TaIrAl (P-62m)
functional: LAK
density of electronic states g(E) within roughly 0.4 eV on either side of the Fermi level: 0.368 states/eV per atom

Li1 O2 Rb1 Zn1(100) slab (I-4m2), 3.5 Å film
functional: r²SCAN+D3(BJ)
surface energy σ: 0.73 J/m²